Calculated properties

ScAuGaAl4 intermetallic (space group P4/mmm, #123) by r2SCAN → density 5.627 g/cm³, mean distance to the nearest neighbour 2.675 Å, lattice constant a 4.238 Å, lattice constant c 6.893 Å, mean distance from the Au site to its 8 nearest neighbours 2.592 Å
sodium tin magnesium telluride (Na2SnMg2Te4) (space group C2/m, #12) by r2SCAN → density 4.120 g/cm³, mean distance to the nearest neighbour 2.897 Å, lattice constant a 17.00 Å, lattice constant b 4.484 Å, lattice constant c 8.685 Å, β of the conventional cell 118.2 °
NbIr2Ga intermetallic (space group I4/mmm, #139) by r2SCAN → density 15.12 g/cm³, mean distance to the nearest neighbour 2.738 Å, lattice constant a 4.018 Å, lattice constant c 7.442 Å, mean distance from the Nb site to its 12 nearest neighbours 2.772 Å
palladium indium oxide (PdInO2) (space group P6_3/mmc, #194) by r2SCAN → density 7.512 g/cm³, mean distance to the nearest neighbour 2.053 Å, lattice constant a 3.222 Å, lattice constant c 12.45 Å, mean distance from the In site to its 6 nearest neighbours 2.159 Å
zirconium titanium indium carbide (Zr3TiIn2C2) (space group P3m1, #156) by r2SCAN → density 6.791 g/cm³, mean distance to the nearest neighbour 2.466 Å, lattice constant a 3.310 Å, lattice constant c 14.83 Å, mean distance from the Ti site to its 3 nearest neighbours 2.175 Å
tungsten vanadium sulfide (WV3S8) (space group P-6m2, #187) by r2SCAN+D3(BJ) → density 4.671 g/cm³, mean distance to the nearest neighbour 2.364 Å, lattice constant a 3.168 Å, lattice constant c 24.27 Å, mean distance from the V site to its 6 nearest neighbours 2.351 Å
V3Cr (space group Fm-3m) by r2SCAN → density 6.707 g/cm³, mean distance to the nearest neighbour 2.544 Å, lattice constant a 5.876 Å, mean distance from V to its 8 nearest neighbours 2.544 Å, mean distance from Cr to its 8 nearest neighbours 2.544 Å
Zr3TeSe5 (space group P31m) by r2SCAN+D3(BJ) → density 5.507 g/cm³, mean distance to the nearest neighbour 2.706 Å, lattice constant a 6.616 Å, lattice constant c 6.333 Å, mean distance from the Zr site to its 6 nearest neighbours 2.725 Å
CoCu8 (space group I4/mmm) by r2SCAN → density 9.118 g/cm³, mean distance to the nearest neighbour 2.529 Å, lattice constant a 7.590 Å, lattice constant c 3.587 Å, mean distance from the Co site to its 12 nearest neighbours 2.532 Å
TaWPt6 intermetallic (space group P-6m2, #187) by r2SCAN → density 20.65 g/cm³, mean distance to the nearest neighbour 2.723 Å, lattice constant a 5.538 Å, lattice constant c 4.650 Å, mean distance from the Ta site to its 12 nearest neighbours 2.788 Å
LiNbO3-type MgSnO3 by r2SCAN → density 5.704 g/cm³, mean distance to the nearest neighbour 2.035 Å, lattice constant a 5.239 Å, mean distance from the Mg site to its 3 nearest neighbours 2.036 Å
MnTl12 (space group Im-3) by PBEsol → density 11.66 g/cm³, mean distance to the nearest neighbour 3.205 Å, lattice constant a 8.938 Å, mean distance from the Tl site to its 11 nearest neighbours 3.341 Å